Calculated properties

## Sc$_{3}$Ni$_{6}$Ge$_{2}$ (No. 229)
r²SCAN results
formation energy: -0.60 eV per atom

## Au$_{2}$Sn$_{3}$ (No. 194)
r²SCAN+rVV10 results
formation energy: -0.09 eV per atom

## Sc$_{3}$Ni$_{2}$Ir (No. 164), (01$\bar{1}$1) surface plane
r²SCAN+rVV10 results
surface energy: 1.89 J/m²

## theta-Al$_{2}$O$_{3}$
r²SCAN results
magnetic moment: 0.00 μB per atom